Simulation summary

crystal  space group  case  functional  work function [eV]  measured
HfN (hafnium(III) nitride)  No. 194  (11-20) facet, 7.9 Å film  r²SCAN  3.67  HfN (Fm-3m): work function 3.7 eV